Computed values

| Formula | Space group | System | Functional | Remark | Result |
|---|---|---|---|---|---|
| HfFe4Al | No. 216 | - | r2SCAN | - | lattice parameter a 6.843 Å |
| Y2CuAl3 | No. 194 | - | SevenNet-l3i5 (machine-learned potential) | - | bulk modulus 74 GPa |
| Tl2PdBr4 | No. 123 | neutral thallium antisite on the palladium site (Tl(Pd)), 28-atom cell | r2SCAN0 | - | computed energy separation between the highest filled and lowest empty states 1.610 eV; total magnetic moment per cell 1 μ_B; maximum local spin moment 0.259 μ_B |
| Mg2CrRh5B2 | No. 127 | gallium dopant on a boron site (Ga(B)), 1 in 8 | WC | not the ground state | electronic density of states near the Fermi level (within about 0.4 eV) 0.553 states/eV per atom; spin polarization around the Fermi energy 45.07 %; total magnetic moment per cell 8.488 μ_B; maximum local spin moment 2.329 μ_B |
| SnPt3S4Se4 | P3m1 | neutral S-on-Pt antisite (site 2 of 3), 48-atom cell, from the pure elements | LDA | doubtful: it includes the strain energy of another functional's geometry | defect formation energy 1.6 eV |
| HgTl2SnI4 | No. 12 | (010)-oriented surface, 11.6 Å film | HSE06 | - | E_vac − E_CBM 3.4 eV |
| Sr2CuO3 (distrontium cuprate) | No. 71 | phosphorus dopant on an oxygen site (P(O)) (next to 2 Cu), 1 in 15 | PBEsol | - | electronic density of states near the Fermi level (within about 0.4 eV) 0.216 states/eV per atom |
| Ca3YHf2As6 | No. 12 | - | PBEsol | - | lowest zone-centre optic mode frequency (negative when imaginary) 79.09 cm-1 |